{"formula": "Al2Ga6N5P3", "sg": "Cm", "case": "neutral native gallium interstitial, 32-site supercell", "xc": "r2SCAN+D4", "density of states within about 0.4 eV of the Fermi level [states/eV per atom]": 0.125}
{"formula": "AlNbO4", "sg": "F-43m", "case": "neutral Nb vacancy, 24-atom cell", "xc": "PBEsol+SOC", "net spin moment of the cell [μB]": 5, "largest spin moment on one atom [μB]": 0.925, "largest orbital moment on one atom, in size [μB]": 0.031}
{"formula": "Pd5Rh", "sg": "P4/mmm", "xc": "TASK", "density of states within about 0.2 eV of the Fermi level [states/eV per atom]": 1.850}
{"formula": "Ni7Co4Fe", "sg": "P-1", "case": "(001) surface plane, 18.0 Å thick film", "xc": "BEEF-vdW", "remark": "doubtful: it includes the strain energy of another functional's geometry", "surface energy [J/m2]": 2.1}
{"formula": "c-boron nitride", "case": "substitutional carbon impurity at the nitrogen site, site fraction 1/27", "xc": "optB88-vdW", "remark": "doubtful: it includes the strain energy of another functional's geometry", "substitution energy [eV]": 5.0}
{"formula": "AlInMg", "sg": "P4/nmm", "xc": "DFT-LDA", "density of states within about 0.2 eV of the Fermi level [states/eV per atom]": 0.467}
{"formula": "Zr2SSeTe2", "sg": "Pm", "case": "nanosheet, layer number N = 1", "xc": "r2SCAN+rVV10+SOC", "density of states within about 0.2 eV of the Fermi level [states/eV per atom]": 0.151}
{"formula": "AlSc2Y3N6", "sg": "C2/m", "case": "(010) surface plane, 4.9 Å thick film", "xc": "HISS", "calculated smallest direct gap [eV]": 0.917}
{"formula": "SnPtY", "sg": "P31m", "xc": "r²SCAN", "lattice constant a [Å]": 7.485, "lattice constant c [Å]": 4.015}
{"formula": "thortveitite-type scandium pyrogermanate", "case": "substitutional phosphorus impurity at the oxygen site (site 2 of 3), site fraction 1/21", "xc": "r²SCAN", "calculated gap between filled and empty levels [eV]": 1.312}
{"formula": "Rh2SrB2", "sg": "Fddd", "xc": "r²SCAN", "density of states within about 0.4 eV of the Fermi level [states/eV per atom]": 0.221}
{"formula": "Pd5Al2", "sg": "P-1", "case": "neutral Pd vacancy (13-fold site), 28-atom cell, Al-rich", "xc": "HSE", "remark": "doubtful: it includes the strain energy of another functional's geometry", "formation energy [eV]": 0.7}